Computed values

crystal  space group  method  calculated Eg^dir [eV]  calculated band gap in the presence of spin-orbit coupling [eV]
orthorhombic TlCdCl3 (thallium cadmium trichloride)  No. 62  r²SCAN+rVV10  3.71  3.21